First-principles data

According to GLLB-SC, the lead cadmium sulfide PbCd$_3$S$_4$ [Cm] has a calculated band gap of 2.25 eV.

According to HSE06, magnesium orthosilicate (Mg$_2$SiO$_4$) [Cmc2$_1$] (5 GPa) has a calculated band gap of 7.07 eV. As measured, Mg2SiO4 (forsterite, Pnma) at ambient pressure has a band gap of 8.4 eV (single crystal).

According to HSE06, the cesium copper chloride Cs$_2$CuCl [Cmcm] has a calculated band gap of 0.00 eV.

At the HSE06 level, HgZnSe2 [P-4m2] (at 4.5 GPa) shows a calculated band gap of 1.08 eV.

At the HSE06 level, the gold titanium selenide Au$_2$TiSe$_3$ [Imm2] shows a calculated band gap of 1.03 eV.

At the HSEsol level, the La-Pt-Zn compound La$_2$Pt$_2$Zn [C2/m] shows a calculated band gap of 0.00 eV.

According to r2SCAN+rVV10, the lead vanadium oxide Pb$_2$VO$_4$ [I4/mmm] has a calculated band gap of 0.00 eV.

According to r2SCAN, the barium technetium nitride BaTcN$_3$ [Cmcm] has a calculated band gap of 0.00 eV.

At the r2SCAN+D4 level, orthorhombic barium disilicide (+1.5% [001] uniaxial strain, lateral dimensions fixed) shows a calculated band gap of 1.05 eV. As measured, unstrained BaSi2 (orthorhombic BaSi2 type, Pnma) has a band gap of 1.3 eV (300 K, indirect).

According to DD-PBE0, Ag$_2$CdSiSe$_3$Te [Cm] (under biaxial strain of -3% in the (100) plane) has a calculated band gap of 1.06 eV.

At the r2SCAN0 level, SrAlGaB$_2$O$_7$ [R3] (under biaxial strain of +1.5% in the (0001) plane) shows a calculated band gap of 7.16 eV.

According to evGW0@r2SCAN, InAl$_7$N$_5$As$_2$P [Pm] has a calculated band gap of 0.96 eV.

According to PBEsol, LaY$_2$NC$_2$ [P$\bar{3}$m1] (under biaxial strain of +1% in the (0001) plane) has a calculated band gap of 0.00 eV.

According to HSE06, RbSnSe2F [P21/m] has a calculated band gap of 1.83 eV.

At the HSE06 level, the Sc-Au-Ag compound Sc$_4$AuAg$_3$ [P4/mmm] shows a calculated band gap of 0.00 eV.

At the HSE06 level, the yttrium scandium indium nitride YScIn$_2$N$_4$ [P4mm] (under biaxial strain of +2% in the (001) plane) shows a calculated band gap of 1.53 eV.

At the HSE06 level, Mg2Zn3S4Te [R3m] (+1.5% biaxial strain in the (0001) plane) shows a calculated band gap of 1.23 eV.

According to vdW-DF3-opt1, InGeTe$_2$ [R$\bar{3}$m] (+0.5% strain applied along the [1$\bar{1}$00] axis) has a calculated band gap of 0.00 eV.

At the AM05+SOC level, HfZr2TiN4 [Cmmm] shows a calculated band gap of 0.00 eV.

At the r2SCAN level, TiTaNb2Ge2 [P4mm] shows a calculated band gap of 0.00 eV.

At the HISS level, the indium copper oxide In$_2$CuO$_4$ [P4/ncc] (using the Bi$_2$CuO$_4$ cell parameters) shows a calculated band gap of 2.84 eV.

At the rSCAN level, Sc3NiAl3Si2 [P-62m] shows a calculated band gap of 0.00 eV.

According to HSE06, the V-Mo compound V$_3$Mo$_2$ [R$\bar{3}$m] (3 GPa) has a calculated band gap of 0.00 eV.

At the r2SCAN level, MnAu5 [Cmmm] (on the lattice of MnPd5) shows a calculated band gap of 0.00 eV.